{"compound": "amorphous In-Zn mixed oxide with a molar In-to-Zn ratio of 1:5", "system": "Zn atom (with a share of the trapped electrons; neighbours O at 1.96 and 2.02 Å; H at 1.76 Å; nearest metal Zn at 2.51 Å; 1.71 Å from the defect) at an O vacancy with one H 2.7 Å away (charge -1; as H on metal; the missing O was bonded to 4 Zn; the metals nearest to the vacant site are Zn at 1.6 Å, Zn at 1.7 Å, Zn at 1.7 Å, Zn at 2.8 Å and Zn at 3.1 Å)", "method": "LAK on r²SCAN geometries", "remark": "such values missed their lab check; a learned potential made the glass; metals trap two of the electrons, and in HSE06 such forms are almost never as stable as charge +1", "⁶⁷Zn NMR quadrupolar coupling parameter C_Q [MHz]": 11.0, "asymmetry parameter of the nuclear quadrupole interaction": 0.75}
{"compound": "amorphous In-Zn mixed oxide with a molar In-to-Zn ratio of 2:1", "system": "Zn atom (bonded to 4 O at 1.92 to 1.99 Å), defect-free, quenched sample 4", "method": "HSE06 on r²SCAN geometries", "remark": "such values missed their lab check; a learned potential made the glass", "⁶⁷Zn NMR quadrupolar coupling parameter C_Q [MHz]": -8.6}
{"compound": "amorphous mixed oxide of indium, gallium and zinc in the atomic proportions 1:3:6", "system": "Zn atom (bonded to 3 O; to 4 O without the defect; 2.60 Å from the defect) at an O vacancy holding one H (charge +1; as H on metal; the missing O was bonded to 2 Ga and 1 Zn; nearest metals Ga at 1.8 Å, Ga at 1.8 Å, Zn at 2.6 Å, Zn at 3.2 Å and Ga at 3.4 Å)", "method": "HSE06 on r²SCAN geometries", "remark": "such values missed their lab check; a learned potential made the glass", "⁶⁷Zn NMR quadrupolar coupling parameter C_Q [MHz]": 56.1}
{"compound": "amorphous Ga-Zn mixed oxide with a molar Ga-to-Zn ratio of 1:2", "system": "Zn atom (bonded to 3 O and 1 H; to 4 O without the defect; 1.97 Å from the defect) at an O vacancy holding two H (charge 0; as two H on metals; the missing O was bonded to 1 Ga and 3 Zn; nearest metals Ga at 1.8 Å, Zn at 2.1 Å, Zn at 2.2 Å, Zn at 3.1 Å and Zn at 3.2 Å)", "method": "LAK on r²SCAN geometries", "remark": "such values missed their lab check; a learned potential made the glass; includes a lasting rearrangement of the glass", "⁶⁷Zn NMR quadrupolar coupling parameter C_Q [MHz]": 40.8}
{"compound": "amorphous In-Ga-Zn oxide (In:Ga:Zn = 5:1:3)", "system": "Zn atom (bonded to 5 O at 1.98 to 2.15 Å), defect-free, quenched sample 5", "method": "DFT (r2SCAN)", "remark": "such values missed their lab check; a learned potential made the glass", "⁶⁷Zn NMR quadrupolar coupling parameter C_Q [MHz]": 21.8, "asymmetry parameter of the nuclear quadrupole interaction": 0.57}
{"compound": "amorphous In-Ga-Zn oxide (In:Ga:Zn = 5:1:6)", "system": "Zn atom (bonded to 5 O; to 4 O without the defect; 3.80 Å from the defect) at an O vacancy with one H 2.5 Å away (charge -1; as H on metal; the missing O was bonded to 2 In and 2 Zn; the metals nearest to the vacant site are In at 1.6 Å, In at 1.9 Å, In at 2.5 Å, Zn at 2.5 Å and Zn at 2.8 Å)", "method": "HSE06 on r²SCAN geometries", "remark": "such values missed their lab check; a learned potential made the glass; it may ionize in a larger cell; metals trap two of the electrons, and in HSE06 such forms are almost never as stable as charge +1; includes a lasting rearrangement of the glass", "⁶⁷Zn NMR quadrupolar coupling parameter C_Q [MHz]": -23.0}
{"compound": "amorphous In-Zn mixed oxide with a molar In-to-Zn ratio of 1:2", "system": "Zn atom (neighbours O at 1.84, 1.92 and 1.93 Å; nearest metal Zn at 2.79 Å; 2.15 Å from the defect) at an O vacancy (charge +2; the missing O was bonded to 2 In and 2 Zn; nearest metals Zn at 2.2 Å, In at 2.5 Å, Zn at 2.6 Å, In at 2.6 Å and Zn at 3.3 Å)", "method": "HSE06 on r²SCAN geometries", "remark": "such values missed their lab check; a learned potential made the glass", "⁶⁷Zn NMR quadrupolar coupling parameter C_Q [MHz]": 51.1, "asymmetry parameter of the nuclear quadrupole interaction": 0.53}
{"compound": "amorphous mixed oxide of indium, gallium and zinc in the atomic proportions 10:1:1", "system": "Zn atom (neighbours O at 1.93, 1.97, 2.01 and 2.02 Å; nearest metal In at 3.07 Å; 2.23 Å from the defect) at an O vacancy (charge +2; the missing O was bonded to 2 In and 1 Zn; nearest metals Zn at 2.2 Å, In at 2.3 Å, In at 2.9 Å, Ga at 3.0 Å and In at 3.6 Å)", "method": "DFT (r2SCAN)", "remark": "such values missed their lab check; a learned potential made the glass", "⁶⁷Zn NMR quadrupolar coupling parameter C_Q [MHz]": 27.1, "asymmetry parameter of the nuclear quadrupole interaction": 0.23}
{"compound": "amorphous In-Zn mixed oxide with a molar In-to-Zn ratio of 1:3", "system": "Zn atom (bonded to 4 O; 3.12 Å from the defect) at two interstitial H from a split H2 (charge 0; as one H on metal and a hydroxyl; the metals nearest to either H are Zn at 1.6 Å, Zn at 2.3 Å, Zn at 2.4 Å, Zn at 2.4 Å and Zn at 2.6 Å)", "method": "HSE06 on r²SCAN geometries", "remark": "such values missed their lab check; a learned potential made the glass", "⁶⁷Zn NMR quadrupolar coupling parameter C_Q [MHz]": -15.8}
{"compound": "amorphous Ga-Zn mixed oxide with a molar Ga-to-Zn ratio of 1:1", "system": "Zn atom (bonded to 3 O and 1 H; to 4 O without the defect; 1.72 Å from the defect) at an O vacancy holding one H (charge -1; as H on metal; the missing O was bonded to 2 Ga and 1 Zn; nearest metals Ga at 1.2 Å, Ga at 1.8 Å, Zn at 2.1 Å, Ga at 3.4 Å and Ga at 3.7 Å)", "method": "HSE06 on r²SCAN geometries", "remark": "such values missed their lab check; a learned potential made the glass; metals trap two of the electrons", "⁶⁷Zn NMR quadrupolar coupling parameter C_Q [MHz]": 15.8}
{"compound": "amorphous InGaZnO4 generated with a cooling rate of 3 K/ps", "system": "Zn atom (bonded to 4 O; 2.74 Å from the defect) at interstitial H (charge +1; as a hydroxyl; nearest metals In at 2.6 Å, In at 2.6 Å, In at 2.6 Å, Zn at 2.7 Å and Zn at 3.0 Å)", "method": "DFT (r2SCAN)", "remark": "such values missed their lab check; a learned potential made the glass", "⁶⁷Zn NMR quadrupolar coupling parameter C_Q [MHz]": 19.0, "asymmetry parameter of the nuclear quadrupole interaction": 0.09}
{"compound": "amorphous In-Zn mixed oxide with a molar In-to-Zn ratio of 1:1", "system": "Zn atom (bonded to 4 O; 3.10 Å from the defect) at interstitial H (charge +1; as a hydroxyl; nearest metals In at 2.6 Å, In at 2.6 Å, In at 2.8 Å, Zn at 2.9 Å and Zn at 3.1 Å)", "method": "HSE06 on r²SCAN geometries", "remark": "such values missed their lab check; a learned potential made the glass", "⁶⁷Zn NMR quadrupolar coupling parameter C_Q [MHz]": -30.0}